DFT results

Zr3TaNb8 (R3m), on the lattice of Zr3TaCr8 by DFT-PBEsol → density of states within about 0.4 eV of the Fermi energy 0.883 states/eV per atom
cubic InGeTe2 (Fd-3m) by DFT-PBEsol → density of states within about 0.4 eV of the Fermi energy 0.403 states/eV per atom, total-energy difference E − E(ordered R-3m) 2.350 meV/atom